Calculated properties

PtGe$_{2}$(010)/tetragonal MoO$_{2}$(101) interface | r²SCAN+rVV10 | work of separation 1.52 J/m² | shortest distance across 1.92 Å
NbSi$_{2}$(10$\bar{1}$0)/Ga$_{3}$PO$_{7}$(11$\bar{2}$0) interface | r²SCAN+rVV10 | shortest distance across 1.75 Å
MgO(100)/GeSe(100) interface | r²SCAN+rVV10 | work of separation 0.462 J/m² | shortest distance across 3.02 Å | interface dipole -0.343 eV
BaZnOS(010)/GaAs(100) junction | r²SCAN+rVV10 with HSE06 band edges | valence offset (film less substrate) -1.91 eV | conduction offset (film less substrate) 0.163 eV
cubic perovskite BaNpO$_{3}$ | r2SCAN meta-GGA (remark: the crystal is unstable) | energy given off on taking up solid Mg 0.30 eV per Mg atom
TbAs(100) contact on monoclinic HfO$_{2}$(111) | r²SCAN+rVV10 with HSE06 band edges (remark: this method failed a lab check: a barrier's change between two metals on one substrate; 4f levels left out) | electron barrier 1.53 eV | hole barrier 4.13 eV
Sn(110)/ZnAs(001) interface | r²SCAN+rVV10 | shortest distance across 2.61 Å | interface dipole -0.0207 eV
Li(100)/Pt$_{2}$B(0001) interface | r²SCAN+rVV10 | work of separation 2.95 J/m² | shortest distance across 2.57 Å | contact potential -2.43 eV
Fm-3m Mg2Si(110) on F-43m CdTe(110) | r²SCAN+rVV10 with HSE06 band edges | valence offset (film less substrate) 0.740 eV | conduction offset (film less substrate) -0.0136 eV
Ti$_{4}$Pd (space group I4/mmm, #139) | r2SCAN meta-GGA | formation energy -0.23 eV/atom
junction between AlAs and AlP$_{0.4375}$As$_{0.5625}$ on a (001) GaAs substrate | HSE06+SOC | electron barrier from the first layer into the second -0.210 eV | hole barrier from the first layer into the second 0.152 eV | calculated first layer's gap 1.97 eV | calculated second layer's gap 1.91 eV
Pnma Sb2Se3(101) on Pm-3m BaSnO3(100), fit 2 | r²SCAN+rVV10 | work of separation 0.742 J/m² | shortest distance across 2.11 Å | interface dipole 1.06 eV
alpha-gallium oxide hydroxide (space group Pnma, #62) | HSE06 hybrid DFT | complexity factor of the electrons in HSE06 1 | electron mass in HSE06, in the lightest direction 0.31 mₑ | electron mass in HSE06, in the heaviest direction 0.35 mₑ | least vertical distance from the electrons' band to the next, near its edge, in HSE06 2.29 eV | assured complexity factor of the electrons in HSE06 1 | assured density-of-states mass of the electrons in HSE06 0.32 mₑ
trigonal La$_{2}$O$_{3}$(0001)/SrN$_{2}$O$_{6}$(111) interface | r²SCAN+rVV10 | work of separation 0.662 J/m² | shortest distance across 2.48 Å | interface dipole -1.85 eV
t-ZrO$_{2}$(101)/GeSb$_{2}$Te$_{4}$(0001) junction | r²SCAN+rVV10 with HSE06 band edges | valence offset (film less substrate) -3.39 eV | conduction offset (film less substrate) 2.07 eV
AgCoO$_{2}$(10$\bar{1}$4)/FeAs$_{2}$(010) interface | r²SCAN+rVV10 | work of separation 2.04 J/m² | shortest distance across 1.92 Å | interface dipole 0.561 eV
Fd-3m Si(110) on P42/mnm NiF2(110), fit 2 | r²SCAN+rVV10 | work of separation 1.50 J/m² | shortest distance across 1.75 Å | interface dipole -0.622 eV
hexagonal NbN(10$\bar{1}$0) contact on KNbO$_{3}$(100) | r²SCAN+rVV10 with HSE06 band edges (remark: this method failed a lab check: a barrier's change between two metals on one substrate) | electron barrier -0.0419 eV | hole barrier 3.33 eV
PtTe$_{2}$(0001)/InGaP$_{2}$(100) [zincblende (110)] interface | r²SCAN+rVV10 | shortest distance across 3.09 Å | interface dipole -0.254 eV
P-3m1 SrZn2As2(0001) on Fd-3m Ge(111) | r²SCAN+rVV10 with HSE06 band edges | valence offset (film less substrate) -0.347 eV | conduction offset (film less substrate) 0.0699 eV
Fd-3m PrMg2(110) on Fm-3m TiN(100), fit 2 | r²SCAN+rVV10 | work of separation 1.60 J/m² | shortest distance across 2.21 Å | contact potential 0.398 eV
Fm-3m BaF2(111) on Fm-3m SnTe(111) | r²SCAN+rVV10 with HSE06 band edges | valence offset (film less substrate) -5.25 eV | conduction offset (film less substrate) 3.33 eV
Ge/Si on Ge(110) | HSE06+SOC | electron barrier from the first layer into the second -0.447 eV | hole barrier from the first layer into the second 0.576 eV | calculated first layer's gap 0.716 eV | calculated second layer's gap 0.845 eV; vs measured: the interface of Si with Ge: conduction band offset 0.24 eV (in size, 298 K, n-Ge on p-Si heterojunction, capacitance-voltage), valence band offset 0.17 eV (Ge's edge is the higher, Si overlayer on f substrate, photoemission)
cubic CdS(110)/K$_{3}$Sb(0001) junction | r²SCAN+rVV10 with HSE06 band edges | valence offset (film less substrate) -2.08 eV | conduction offset (film less substrate) -0.837 eV